DFT results

crystal  case  method  remark  result
the reaction SiF3N(CH3)2* → N(CH3)2* + SiF3* on Co/Si-terminated CoSi2(110)  -  rev-vdW-DF2  this method missed its lab check; a lower path, on which other bonds change too, may exist  reaction barrier measured from the adsorbed reactant 0.67 eV; saddle-point energy with respect to the gaseous reactant 0.09 eV
Ta(N) Σ3 (112)/[1-10] symmetric tilt grain boundary, bcc Ta host with N at the boundary  one solute atom per 0.80 nm²  RPBE  only its sign in r2SCAN was checked against measurements  Rice-Wang change in work of separation per solute atom, solute at its most stable site on either fracture surface (negative if embrittling) -0.09 eV
amorphous ternary oxide containing indium and gallium in a mole ratio of 1 to 2  O atom (bonded to 3 In and 1 Ga; 3.68 Å from the defect) at an O vacancy (charge 0; the missing O was bonded to 3 In and 1 Ga; nearest metals In at 1.7 Å, Ga at 2.1 Å, In at 2.3 Å, In at 2.4 Å and Ga at 3.0 Å)  r2SCAN  such values missed their lab check; a learned potential made the glass  ¹⁷O QCC (C_Q) 1.45 MHz; quadrupole asymmetry parameter η 0.52
sublimation Al2(C17H32N3)2(OMe)2(Me)2(s) → Al2(C17H32N3)2(OMe)2(Me)2(g) (C17H32N3 has SMILES CCN(CC)C(=NC1CCCCC1)[N-]C1CCCCC1)  molecular crystal, space group C2/c, 2 formula units per primitive cell  rev-vdW-DF2  this method missed its lab check on differences between like compounds; probably too high, as the crystal has no thermal expansion or disorder  ΔS_sub(298 K, 1 bar) 316 J/(mol K)
hydroxylated α-Al2O3(0001) surface with 15.3 bridging OH groups per nm²  band of the bend of OH bonded to two Al and Ti (mixed with the bend of OH bonded to two Al; the 4th highest in wavenumber of 4 such; one mode per cell) at the reacting site after the step O-SiMe3* + TiCl4 → O-TiCl3* + SiMe3Cl (earlier: SiMe3(NMe2) binds at O-H and loses NMe2 as HNMe2), 1.4 nm² cell  PBEsol  not checked against measurements; the product may have lower forms; rough, from few k-points  in-plane infrared intensity Ix + Iy per cell 400 km/mol
amorphous ternary oxide containing indium and gallium in a mole ratio of 2 to 1  Ga atom (bonded to 4 O; to 5 O without the defect; 3.64 Å from the defect) at an O vacancy (charge +2; the missing O was bonded to 4 In; nearest metals In at 2.1 Å, In at 2.2 Å, In at 2.4 Å, In at 2.7 Å and In at 3.2 Å)  HSE06 on r²SCAN geometries  such values missed their lab check; a learned potential made the glass  C_Q(⁷¹Ga) 26.6 MHz
amorphous In-Zn oxide (In:Zn = 1:2)  Zn atom (bonded to 4 O at 1.90 to 1.99 Å) (the higher in coupling of 2 such), defect-free, quenched sample 5  r2SCAN  such values missed their lab check; a learned potential made the glass  nuclear quadrupole coupling constant C_Q of ⁶⁷Zn 13.9 MHz; quadrupole asymmetry parameter η 0.45
step Si2H6* + Cl* → SiH3SiH2* + HCl* on Ir(111) with a preadsorbed Cl coverage of 7.8 nm⁻²  1.03 nm² cell  rev-vdW-DF2  this method missed its lab check on clean surfaces' barriers; a bond is so stretched that an adsorbate may be little more than its pieces; the layer rearranges into a higher form than its reference, and a lower one may exist; the search may have missed a lower arrangement of the layer; no saddle was found on the path  ΔE from the separately adsorbed products to the top of the proposed path 1.32 eV